Computed values

formula	case	method	remark	lower bound on the transition state's imaginary frequency [cm-1]
adsorbate-free AlN(11-20)	reaction Ga(C2H5)3(g) → Ga(C2H5)2* + C2H5* (dissociative adsorption; Ga(C2H5)2 goes to the N atom and C2H5 to the Al atom) at two bonded surface atoms (bare Al and bare N), periodic cell with a 1.07 nm² cross section	r2SCAN+rVV10	so low a frequency is only rough	48